DFT results

PET-MAD-S 1.6+D3(BJ) (machine-learned potential) run on WSSe (space group Cm) finished: cell volume per atom = 19.3 Å^3/atom
r2SCAN run on Ba₂IrS₆ (space group Fm3̄m) finished: density = 5.374 g/cm³, mean nearest-neighbour (NN) spacing = 2.573 Å, lattice parameter a = 9.340 Å, average S-site bond length (first coordination sphere) = 2.365 Å
LDA run on LaCoZn₃ (space group Pm3̄m) finished: density of states N(E) averaged over approximately EF ± 0.2 eV = 0.784 states/eV per atom, maximum local spin moment = 0.000 μB
HSE06 run on CsRbCd₂Bi₂ (space group P4mm) finished: calculated band gap Eg = 0.00 eV
r2SCAN+D3(BJ)-ATM run on C₃H₄I₂O₂ (space group P2₁/c), at 1 GPa finished: hole effective mass (harmonic mean over directions) = 1.806 m₀
SOGGA run on Co₂PtNi (space group Amm2) (remark: doubtful: the average over energy may be far from the value at the Fermi level itself, and can even change the other way) finished: density of states N(E) averaged over approximately EF ± 0.2 eV = 1.007 states/eV per atom, degree of spin polarisation around EF = -66.90 %
r2SCAN+D3(BJ) run on LuScH₂Br₄ (space group P6̄) finished: me* = 1.98 m₀
r2SCAN run on NbTe₂ (space group P6₃/mmc), +2% biaxial strain in the (0001) plane, other dimensions held finished: calculated band gap Eg = 0.00 eV [measured: unstrained NbTe2 (phase not stated): band gap = 0 eV (metallic, no gap)]